{"formula": "monoclinic ZrO2", "sg": "P21/c, #14", "case": "complex of a substitutional Sr impurity at the Zr site and a substitutional Ga impurity at the Zr site", "xc": "HSE06", "remark": "the host may rearrange around Ga_Zr–Sr_Zr(-1); the host may rearrange around Sr_Zr(0)", "complex binding energy (Ga_Zr⁻ + Sr_Zr⁰ -> (Ga_Zr-Sr_Zr)⁻, positive if bound) [eV]": 1.44}
{"formula": "α-quartz SiO2", "case": "complex of K in an interstitial position and a substitutional Hf impurity at the Si site", "xc": "HSE06", "remark": "the host may rearrange around Hf_Si–K_i(-1); the host may rearrange around K_i(-1)", "complex binding energy (Hf_Si⁰ + K_i⁻ -> (Hf_Si-K_i)⁻, positive if bound) [eV]": 0.72}
{"formula": "HfZrO4", "sg": "Pc, #7", "case": "complex of a substitutional Sc impurity at the Hf site and a substitutional F impurity at the O site, ordered alloy", "xc": "HSE06", "complex binding energy (Fermi energy at mid-gap, positive if bound) [eV]": 0.47, "complex binding energy (Fermi energy at the conduction band edge, positive if bound) [eV]": 0.09, "complex binding energy (neutral pair from neutral constituents, positive if bound) [eV]": 5.01}
{"formula": "monoclinic HfO2", "sg": "P21/c, #14", "case": "complex of a substitutional Sr impurity at the Hf site and a substitutional F impurity at the O site", "xc": "HSE06", "remark": "the host may rearrange around Sr_Hf(0)", "complex binding energy (neutral pair from neutral constituents, positive if bound) [eV]": 5.04}
{"formula": "InGaZnO4", "sg": "P2/m, #10", "case": "complex of F in an interstitial position and a substitutional Si impurity at the Ga site, ordered alloy", "xc": "HSE06", "remark": "Si_Ga–F_i(+2) can rearrange into a lower defect; Si_Ga–F_i can rearrange into a lower defect; the host may rearrange around Si_Ga–F_i(+2); F_i can rearrange into a lower defect", "complex binding energy (Fermi energy at the valence band edge, positive if bound) [eV]": -0.31}
{"formula": "α-Al2O3", "case": "complex of the O vacancy and a substitutional Cl impurity at the O site", "xc": "HSE06", "complex binding energy (Fermi energy at the valence band edge, positive if bound) [eV]": -0.35, "complex binding energy (Fermi energy at mid-gap, positive if bound) [eV]": 0.29, "complex binding energy (neutral pair from neutral constituents, positive if bound) [eV]": 1.76}
{"formula": "wurtzite ZnO", "sg": "P63mc", "case": "Ag on Zn's site next to S on O's site", "xc": "PBE0", "remark": "the host may rearrange around S_O(+2)", "complex binding energy (Ag_Zn⁺ + S_O²⁺ -> (Ag_Zn-S_O)³⁺, positive if bound) [eV]": 2.41}
{"formula": "beta-Ga2O3", "sg": "C2/m, #12", "case": "complex of H in an interstitial position and the O vacancy", "xc": "r²SCAN", "remark": "the atom fills the vacancy", "complex binding energy (V_O⁰ + H_i⁺ -> (V_O-H_i)⁺, positive if bound) [eV]": 0.51}
{"formula": "wurtzite GaN", "case": "complex of a substitutional Mn impurity at the Ga site and a substitutional Li impurity at the Ga site", "xc": "HSE06", "complex binding energy (Li_Ga⁰ + Mn_Ga⁺ -> (Li_Ga-Mn_Ga)⁺, positive if bound) [eV]": 1.25, "complex binding energy (Li_Ga⁻ + Mn_Ga⁺ -> (Li_Ga-Mn_Ga)⁰, positive if bound) [eV]": 1.42, "complex binding energy (Li_Ga⁻ + Mn_Ga⁰ -> (Li_Ga-Mn_Ga)⁻, positive if bound) [eV]": 1.03, "complex binding energy (Li_Ga²⁻ + Mn_Ga⁰ -> (Li_Ga-Mn_Ga)²⁻, positive if bound) [eV]": 0.37, "complex binding energy (Li_Ga²⁻ + Mn_Ga⁻ -> (Li_Ga-Mn_Ga)³⁻, positive if bound) [eV]": -0.95}
{"formula": "alpha-quartz GeO2", "sg": "P3121, #152", "case": "complex of the O vacancy and the Ge vacancy", "xc": "HSE06", "remark": "v_Ge–v_O can rearrange into a lower defect; v_Ge can rearrange into a lower defect", "complex binding energy (Fermi level at the host's own trapped hole's level, positive if bound) [eV]": 0.89}
{"formula": "4H-SiC", "case": "complex of a substitutional Sc impurity at the Si site and a substitutional Be impurity at the Si site", "xc": "HSE06", "remark": "Be_Si–Sc_Si(+1) can rearrange into a lower defect; Be_Si–Sc_Si can rearrange into a lower defect", "complex binding energy (Fermi energy at the valence band edge, positive if bound) [eV]": 1.39}
{"formula": "zinc blende SiGe", "case": "complex of a substitutional P impurity at the Ge site and a substitutional C impurity at the Si site, ordered alloy", "xc": "HSE06", "remark": "C_Si–P_Ge(-1) can rearrange into a lower defect; C_Si(0) can rearrange into a lower defect", "complex binding energy (Fermi energy at the conduction band edge, positive if bound) [eV]": 0.16}
{"formula": "diamond cubic Si", "case": "complex of a substitutional Se dopant and a substitutional Au dopant", "xc": "r²SCAN", "complex binding energy (Au_Si⁰ + Se_Si²⁺ -> (Au_Si-Se_Si)²⁺, positive if bound) [eV]": 1.10, "complex binding energy (Au_Si⁰ + Se_Si⁺ -> (Au_Si-Se_Si)⁺, positive if bound) [eV]": 1.43, "complex binding energy (Au_Si⁻ + Se_Si⁺ -> (Au_Si-Se_Si)⁰, positive if bound) [eV]": 1.61, "complex binding energy (Au_Si⁻ + Se_Si⁰ -> (Au_Si-Se_Si)⁻, positive if bound) [eV]": 1.43}